Simulation summary

With r2SCAN+SOC, we obtain for the (10-10) facet of rhombohedral NbMo₆ (R-3) (3.4 Å thick film) (remark: doubtful: it includes the strain energy of another functional's geometry) an E_surf of 3.12 J/m².

With PBEsol, we obtain for the (100) facet of tetragonal Y₄CSn₂ (I4/mmm) (7.1 Å thick film) an E_surf of 1.24 J/m².

Calculations on the (110) facet of cubic TiV₂Ir (F-43m) (6.4 Å thick film) with HSE06 (remark: doubtful: it includes the strain energy of another functional's geometry) yield an E_surf of 2.86 J/m².

Calculations on the (110) facet of orthorhombic Y₂Cu₂Ga (Cmmm) (11.6 Å thick film) with r2SCAN yield an E_surf of 1.42 J/m².

Calculations on the (001) facet of orthorhombic Pt₆Ni₅P (Immm) (11.5 Å thick film) with HSE06 (remark: doubtful: it includes the strain energy of another functional's geometry) yield an E_surf of 2.01 J/m².

With rev-vdW-DF2, we obtain for the (10-10) surface of Nb6CN2 (P-31m) (9.2 Å film) (remark: doubtful: it includes the strain energy of another functional's geometry) an E_surf of 2.98 J/m².

Calculations on the (110) facet of orthorhombic MoAs₂ (Cmc2₁) (9.3 Å thick film) with HSE06 (remark: doubtful: it includes the strain energy of another functional's geometry) yield an E_surf of 1.78 J/m².

Calculations on the (10-10) facet of Hf₂AlC MAX phase (11.2 Å thick film) with PBEsol yield an E_surf of 2.64 J/m².